MgAl2O4 spinel, platinum-on-magnesium substitution by r2SCAN -> distance from the Pt atom to its nearest neighbour, O (charge -1) 1.98 Å, displacement of the Pt atom from the lattice site (charge -1) 0.54 Å, distance from the Pt atom to its nearest neighbour, O (charge -2) 1.94 Å, displacement of the Pt atom from the lattice site (charge -2) 0.82 Å
HfZrO4 (space group P2_1, No. 4), platinum-on-zirconium substitution, ordered alloy by DD-RSH-CAM -> distance from the Pt atom to its nearest neighbour, O (charge +3) 1.94 Å, displacement of the Pt atom from the lattice site (charge +3) 0.32 Å, distance from the Pt atom to its nearest neighbour, O (charge +1) 1.95 Å, displacement of the Pt atom from the lattice site (charge +1) 0.38 Å, distance from the Pt atom to its nearest neighbour, O (charge 0) 1.97 Å, displacement of the Pt atom from the lattice site (charge 0) 0.35 Å